First-principles data

Within VASP (PBEsol with hybrid band edges), GaSe:Cd (N_Cd = 10^18 cm⁻³, T_growth = 900 °C, anion share = 0.77) (remark: in holes, at the solubility limit) is found to have a log10 doping limit (cm⁻³) of 16.30.
Within HSE, LiTe2O4Cl (P4/mmm) is found to have a calculated bandgap of 1.37 eV.
Ag3TaS4 (P-43m) was studied in r²SCAN, where its ΔEf equals -0.55 eV atom⁻¹.
Be in Al28Ga8N36 was studied in VASP (PBE+U), where its energy level above the valence-band maximum (VBM) equals 1.039 eV, its log10 hole capture coefficient equals -4.97 cm³/s, its luminescence photon energy equals 2.88 eV and its radiative Cn equals 0.188 10⁻¹³ cm³/s.
CaPbTeO6 (P312) was studied in r²SCAN+rVV10, where its ΔEf equals -1.69 eV atom⁻¹.
Ba2GdNbO6 (I4/m) was studied in r²SCAN, where its volumetric mass density equals 6.71 g cm⁻³, its energy relative to competing phases equals -56 meV/atom and its cohesive energy of the solid equals 6.50 eV atom⁻¹.
Within r²SCAN, VNiB (Cmcm) is found to have a volumetric mass density of 7.04 g cm⁻³, an energy relative to competing phases of 43 meV/atom, a cohesive energy of the solid of 5.75 eV atom⁻¹ and a Fermi-level density of states of 0.61 per eV per atom.
The (151) surface of W4TcP5 (Amm2) was studied in PET-MAD, on structures that it relaxed and DFT didn't (remark: on the W4Tc side of (151), nearest to P and W), where its energy barrier for dissociating gaseous N2 on the surface from a machine learning force field (MLFF), with structures optimised by the same model equals 1.06 eV, its MLIP activation barrier Ea for dissociation of adsorbed N2 at MLIP-optimized geometries equals 1.92 eV, its MLIP transition-state energy for N2 dissociation on MLIP-relaxed structures equals 1.06 eV and its dissociative adsorption energy of N2 with fragments on neighboring sites, relaxed and evaluated with a machine-learned potential equals 0.27 eV.
Within VASP (PBEsol with hybrid band edges), BAs, doped with 10^19.2 cm⁻³ Be, grown at 900 °C with anion share 0.5 is found to have a log10 of the p-type carrier density in 1/cm³ of 19.20, an acceptor depth of 0.0474 eV and a supersaturation of the dopant of -0.0101 eV.
K2GeF6:Mn⁴⁺ at 8 GPa was studied in embedded-cluster CASCI(3,5) on r²SCAN orbitals, where its ²E energy equals 1.797 eV, its ⁴T_2 Stokes shift equals 0.369 eV and its luminescence photon energy ħω_em equals 1.797 eV.
Interstitial H in Rh3In2Ge5 (I4/mmm) was studied in r²SCAN, where its binding energy Eb of one inserted H atom equals -0.62 eV, its ΔV_rel(H_i) equals 1.9 Å^3 and its Δμ_tot of the cell upon incorporation of a single H atom equals 0.00 μ_B.
Within r²SCAN+rVV10, Hf(HPO3)2 (P-3) is found to have a total magnetic moment per atom of 0.00 Bohr magnetons per atom.
Pd2HfAl (P63/mmc) (no spin) was studied in r²SCAN, where its ΔEf equals -0.82 eV atom⁻¹.
Within HSE (33% exact exchange) with PBEsol spin-orbit shift, ZnTe grown at 620 °C with anion share 1, incorporating 40% CdTe and 10^17.25 lithium atoms per cm³ is found to have an acceptor depth of 0.0467 eV.
Within VASP (PBEsol with hybrid band edges), SnSe with 35% SnS, doped with 10^19.86 cm⁻³ Na, grown at 480 °C with anion share 1 (remark: in holes, at the solubility limit) is found to have a log10 doping limit (cm⁻³) of 20.07.
NiTa3S6 (P6322) was studied in r²SCAN, where its maximum local moment m_max equals 1.19 μ_B, its saturation magnetic polarisation Js equals 0.00 T, its magnitude of the spin polarization at the Fermi level equals 0.0 % and its FM stabilisation energy against the most favourable competing order equals -14 meV per magnetic atom.